one-shot HSE06 on r²SCAN+rVV10 orbitals and geometries gives an isolated slab of 6 cation layers cleaved from bulk rutile TiO2 (P42/mnm) along the (101) plane (2×1 lateral supercell (A = 50 Å²), top and bottom surfaces each carrying 2 HCl) (remark: not checked against measurements; sensitive to the arrangement of H; one-shot gaps come out too wide in this compound; the k-mesh can miss a band edge) an E_ea relative to the bulk conduction-band edge (mean of both sides) of 4.90 eV.

HSE06 on r²SCAN+rVV10 geometries gives a substrate-free HfO2 film 7 cation layers thick, cut parallel to the (100) plane of the antipolar Pbca crystal (indices based on a 10.0 × 5.2 × 5.0 Å unit cell, bare surfaces) (remark: not checked against measurements; the k-mesh can miss a band edge) a bulk-referenced EA on the higher-vacuum-level side of the slab of 2.61 eV and an electron affinity from the bulk CBM at the surface with the lower vacuum level of 2.37 eV.

one-shot HSE06 on r²SCAN+rVV10 orbitals and geometries gives a freestanding (111)-oriented Hf0.5Zr0.5O2 thin film 4 cation layers thick, cut from the ferroelectric orthorhombic Pca2_1 phase (P along c, Hf and Zr ordered on alternate planes, F⁻ adsorption on the positive side and F-for-O substitution on the negative side, 1 of each per 45 Å²) (remark: not checked against measurements; the k-mesh can miss a band edge) a bulk-based EA of the positively polarized surface of 2.60 eV and a bulk-referenced electron affinity (negative polarization face) of 2.22 eV.

one-shot HSE06 on r²SCAN+rVV10 orbitals and geometries gives a freestanding (110)-oriented ZrO2 thin film 8 cation layers thick, cut from the ferroelectric orthorhombic Pca2_1 phase (polar axis: c, adsorbed HCl: 1 per face, cell area: 37 Å²) (remark: not checked against measurements; sensitive to the arrangement of H; the k-mesh can miss a band edge) an E_ea relative to the bulk conduction-band edge (mean of both sides) of 3.19 eV.

r²SCAN+rVV10 gives an unsupported w-ZnO(0001) film (P6_3mc, 6 cation layers) (2×2 cell (36 Å²), adsorbed ion pairs at 2 per cell, Cl⁻ on the positive face, H⁺ on the negative face) (remark: not checked against measurements; sensitive to the arrangement of H; the k-mesh can miss a band edge) a bulk-based EA of the positively polarized surface of 6.09 eV and a bulk-referenced electron affinity (negative polarization face) of 3.66 eV.

one-shot HSE06 on r²SCAN+rVV10 orbitals and geometries gives a free-standing (100) film of 10 cation layers cut from rutile (P42/mnm) GeO2 (bare) (remark: not checked against measurements; the k-mesh can miss a band edge) an E_ea relative to the bulk conduction-band edge (mean of both sides) of 5.86 eV.

HSE06 on r²SCAN+rVV10 geometries gives a free-standing (110) film of 8 cation layers cut from zinc blende (F-43m) AlN (indices based on a 4.4 × 4.4 × 4.4 Å unit cell, bare surfaces) (remark: not checked against measurements; the k-mesh can miss a band edge) an E_ea relative to the bulk conduction-band edge (mean of both sides) of 2.38 eV.

one-shot HSE06 on r²SCAN+rVV10 orbitals and geometries predicts that a β-Ga2O3(001) slab in vacuum (6 cation layers, bulk space group C2/m) (indexed using lattice parameters 12.2, 3.0 and 5.8 Å, applied biaxial strain of +2%, nothing adsorbed) (remark: not checked against measurements; the k-mesh can miss a band edge) has an E_ea relative to the bulk conduction-band edge (mean of both sides) of 6.33 eV.

HSE06 on r²SCAN+rVV10 geometries gives a free-standing (110) film of 5 cation layers cut from zinc blende (F-43m) GaN (indices based on a 4.5 × 4.5 × 4.5 Å unit cell, bare surfaces) (remark: not checked against measurements; the k-mesh can miss a band edge) an E_ea relative to the bulk conduction-band edge (mean of both sides) of 3.66 eV.

one-shot HSE06 on r²SCAN+rVV10 orbitals and geometries gives an isolated slab of 6 cation layers cleaved from bulk rutile SnO2 (P42/mnm) along the (100) plane (2×1 lateral supercell (A = 30 Å²), top and bottom surfaces each carrying 2 NH3) (remark: not checked against measurements; sensitive to the arrangement of H; a one-shot gap may be too wide; the k-mesh can miss a band edge) a mean of the top- and bottom-surface EAs of 2.49 eV and a computed band gap (counting any surface states) of 3.3 eV.

r²SCAN+rVV10 gives a freestanding Al2O3 thin film with (001) surfaces and 6 cation layers derived from the bulk θ structure (C2/m) (indexed on a 11.8 × 2.9 × 5.6 Å cell, 2×1 cell, with 1 × (3 O replaced by 2 N) on each face per 34 Å² cell) (remark: not checked against measurements; the k-mesh can miss a band edge) an E_ea relative to the bulk conduction-band edge (mean of both sides) of 2.22 eV.